Computed values

Task: estimate the r2SCAN+rVV10 + harmonic transition-state theory on rescaled rev-vdW-DF2 geometries and vibrations result for outward N diffusion at TaSi2(10-12) (Si-terminated) (1.0 N atoms/nm², from the lowest-energy site at a depth of 2.15–4.3 Å to the lowest-energy site within 2.15 Å below the surface) (remark: not checked against measurements; rough, as the saddle is mainly a motion of other atoms; the saddle leads to a state with a displaced host atom).
Answer: log10 of the rate constant in s⁻¹ (200 °C) 8.3, log10 of the rate constant in s⁻¹ (300 °C) 9.1 and log10 of the rate constant in s⁻¹ (400 °C) 9.7

Q: What does r2SCAN+rVV10 give for Cl adsorbed on a freestanding phosphorene monolayer (remark: not checked against measurements)?
A: The formation energy when neutral (from Cl2 gas) is -0.35 eV.

Task: estimate the ωB97X-D3(BJ) result for gaseous Nb(HCOO)I4.
Answer: dipole moment 0.43 D

Task: estimate the PBEsol ΔSCF on r2SCAN+rVV10 geometries result for a surface Al atom (bonded to 6 Ru and 3 Al, and to O of the adsorbate; 0.1 Å above the adsorbate-free surface's top heavy atom) beside reacted Si(OEt)4 (split into C6H15O3Si (on Al and Ru) and C2H5O (on Al and Ru)) on clean RuAl(110) surface (coverage 1.00 × 10¹⁴ cm⁻²) (remark: its lab check passed, but had no case like this; its calibration, in a metal, may not carry over; other products may be lower).
Answer: core-level Al 2p3/2 binding energy (from the Fermi level, calibrated to one measured line) 72.21 eV

Task: estimate the r2SCAN with spin–orbit coupling + Boltzmann transport with a constant relaxation time result for 1T-rhodium ditelluride in No. 164 (after r2SCAN structural relaxation) (remark: the same calculation in r2SCAN missed its lab check on Hall coefficients for a constant mean free path; without dispersion, so weakly bound layers or chains may lie too far apart).
Answer: ordinary weak-field Hall coefficient at 295 K (negative if electron-like) (field along a) -0.190 ×10⁻¹⁰ m³/C, ordinary weak-field Hall coefficient at 295 K (negative if electron-like) (field along c) 0.728 ×10⁻¹⁰ m³/C and ordinary weak-field Hall coefficient at 295 K (negative if electron-like) (averaged over directions) 0.116 ×10⁻¹⁰ m³/C

Task: estimate the PBEsol ΔSCF on r2SCAN+rVV10 geometries result for an O atom (in C3H11HfO6Ti; bonded to C and Ti; one of 2 alike) of the adsorbed product of the step Hf-O-H* + Ti(OMe)4 → Hf-O-Ti(OMe)3* + MeOH (earlier: HfCl4 binds at O-H and loses Cl as HCl, then H2O replaces the grafted group's Cl with OH, releasing HCl (three times)) on silanol-terminated SiO2 (α-cristobalite, (101) face) with 4.9 single ≡Si–OH sites per nm² (coverage 0.61 × 10¹⁴ cm⁻²) (remark: its lab check passed, but had no case like this; the product may have lower forms).
Answer: core-level O 1s binding energy (from the vacuum level of the adsorbate-free surface, calibrated to one measured line) 537.61 eV and core-level O 1s binding-energy shift (relative to the substrate's own line) -0.33 eV

Q: What does r2SCAN (VASP) give for Pb on Si's site at the single Shockley stacking fault (3,1) on (0001) in SiC in P63mc (4H polytype, Zhdanov numbers counted towards the Si face, charge 0)?
A: The Bader charge of Pb (on the site nearest the fault plane) is 1.1 e, the shortest Pb-C distance (on the site nearest the fault plane) is 2.146 Å, the displacement of Pb off its site (on the site nearest the fault plane) is 0.00 Å, the Bader charge of Pb (far from the fault) is 1.1 e, the shortest Pb-C distance (far from the fault) is 2.149 Å and the displacement of Pb off its site (far from the fault) is 0.00 Å.

Task: estimate the rev-vdW-DF2 result for the band of the symmetric Ge-H stretch of GeH2 bonded to Ge (one mode per cell) at the reacting site after the step Ge2H6(g) → Ge2H5* + H* (at neighbouring atoms of two dimers in one row (bare Si and bare Si)) on clean 2×1-reconstructed Si(001) surface (2.4 nm² surface cell) (remark: the product may have lower forms).
Answer: mean length of the stretching bonds 1.539 Å